compound  theory  remark  result
(Al_WV_Se) pair in suspended monolayer 2H-WSe2  rev-vdW-DF2  not checked against measurements  formation energy when neutral (from fcc Al, bcc W and solid Se) 4.05 eV
P_S in free-standing monolayer 2H-MoS2 under 4% biaxial tensile strain  r²SCAN+rVV10  not checked against measurements  formation energy when neutral (from black P and α-S) 1.73 eV